Simulation summary

ZnMoO2 (C2/m, no. 12) by hybrid DFT (HSE06) => cell volume per atom 11.5 A^3/atom